Calculations on InScAl2N4 (space group I-4m2) (on the lattice of YScAl2N4) with optB86b-vdW yield a hole mass (harmonic mean over directions) of 0.386 m_e.
With DFT-HSE06, we obtain for Ge₂H₁₂B₂N₂ (space group P2₁/c) (remark: doubtful) a hole mass (harmonic mean over directions) of 2.594 m_e.
Calculations on Mg₈SSe₇ (space group P3m1) (-1.5% (0001) biaxial strain) with DFT-r2SCAN yield a hole mass (harmonic mean over directions) of 0.814 m_e, an energy relative to the unstrained cell of 3.300 meV/atom and a mean in-plane stress, positive in tension of -1.367 GPa.
With rVV10, we obtain for CH₇Ga₃O (space group P1̄) (-3.6% (010) biaxial strain) a hole mass (harmonic mean over directions) of 1.003 m_e, an energy relative to the unstrained cell of 1.248 meV/atom and a mean in-plane stress, positive in tension of -0.269 GPa.
With DFT-r2SCAN, we obtain for Mg2AsBiO6 (space group R3) (on the lattice of Mg2ScBiO6) a hole mass (harmonic mean over directions) of 2.579 m_e, a shear modulus (Hill average) of 67.18 GPa, a Young's modulus (Hill average) of 173.2 GPa, an elastic constant C11 of 254.5 GPa and an elastic constant C12 of 99.11 GPa.
With DFT-r2SCAN, we obtain for Ag4Ge2S4TeSe (space group Cm) (+2% biaxial strain in the (001) plane) a hole mass (harmonic mean over directions) of 0.283 m_e, an energy relative to the unstrained cell of 4.331 meV/atom and a mean in-plane stress, positive in tension of 1.496 GPa.
Calculations on BiPbPO₆ (space group P312) with LMBJ yield a hole mass (harmonic mean over directions) of 0.781 m_e.
Calculations on GeSeO (space group P3₁) with GLLB-SC yield a hole mass (harmonic mean over directions) of 1.086 m_e.
Calculations on SnSi5C6 (space group R3) (-3% uniaxial strain along [0001]) with r2SCAN+rVV10 yield a hole mass (harmonic mean over directions) of 0.703 m_e.
Calculations on rhombohedral KNbO3 (space group R3m) (+1.5% shear strain between [11-20] and [1-100]) with DFT (LDA) (remark: doubtful) yield a hole mass (harmonic mean over directions) of 1.418 m_e.
With DFT-PBEsol, we obtain for ZnN6 (space group C2) a hole mass (harmonic mean over directions) of 1.768 m_e and a median energy of the optical transitions of 5.737 eV.
With LMBJ, we obtain for TlAsP₂S₆ (space group P2₁) (remark: doubtful) a hole mass (harmonic mean over directions) of 1.462 m_e.